Q: What does r²SCAN+rVV10 give for the reaction Hf-O + NH3 → Hf-NH2 + H-O of one molecule with one Hf-O bond in HfAl2O5 in the amorphous state (initial state, molecule next to a typical 2.12 Å bond, attacked Hf [6 O], leaving O [2 Al, 1 Hf, 117° and 132° to the bond]) (remark: a learned potential made the glass; other bonds change too)?
A: The q_Bader(attacked Hf) is 2.67 e, the Bader charge of the leaving oxygen is -1.56 e, the AIM charge on the nitrogen atom from the reactant molecule is -1.42 e and the net atomic charge of the transferred H from Bader analysis is 0.44 e.

Task: estimate the r²SCAN+rVV10 result for the reaction Hf-O + HBr → Hf-Br + H-O of one molecule with one Hf-O bond in HfSiO4 in the amorphous state (one representative 2.11 Å bond, the attacked hafnium having 6 O neighbours and the leaving O having 1 Si and 2 Hf neighbours at 92° and 135° from the bond, at the transition state) (remark: a learned potential made the glass; the attacked bond doesn't fully break).
Answer: q_Bader(attacked Hf) 2.68 e, Bader charge of the leaving oxygen -1.50 e, AIM charge on the bromine atom from the reactant molecule -0.20 e and net atomic charge of the transferred H from Bader analysis 0.22 e